ZrPtGa2 [Pnma], (001) surface, 19.7 Å slab by r²SCAN+SOC → work function 4.0 eV
Mo3CoNi2Si3 [Imm2], (010) surface, 4.0 Å slab by HSE → work function 4.7 eV
Mo3Cr4 [I4/mmm], (110) surface, 10.5 Å slab by v2-sregTM → work function 4.7 eV
CaPtZnAl2 [I4mm], (100) surface, 6.2 Å film by GGA-PBEsol → work function 3.8 eV
V2MoFe [Fm-3m], (110) surface, 4.1 Å slab by LDA → work function 4.8 eV
HfTiS4, Ta_Hf in a sheet, 1 out of 6 by HSE → work function 5.6 eV
Mg4CuZn, (100) film, about 13 Å thick, with In for the outermost Mg by HSE → work function 4.1 eV
In3Se4 [C2/m], (110) surface, 11.4 Å slab by HSE → work function 4.5 eV
Ni2AlP [P21/c], (010) surface, 10.9 Å film by HISS → work function 4.9 eV
Y3AuAl3Ge2 [P-62m], (10-10) surface, 18.1 Å slab by GGA-PBEsol → work function 3.0 eV
SnGe3 [Imm2], (010) surface, H-capped slab of thickness 13.7 Å by r²SCAN+SOC → work function 4.3 eV
Ti5Te [Cmmm], (100) surface, 4.0 Å slab by HSE03 → work function 3.8 eV
V3Ru [Cmcm], (001) surface, 10.4 Å film by vdW-DF3-opt1 → work function 4.8 eV
Sc2Se [Pnma], (100) surface, 10.8 Å film by LDA → work function 3.7 eV
TiNbMnRu, (110) film, about 9 Å thick, with Re for the outermost Mn by HSE → work function 4.8 eV
CeAl, (110) thin film, t ≈ 9 Å, outermost Ce atoms replaced with La by GGA-PBEsol → work function 2.8 eV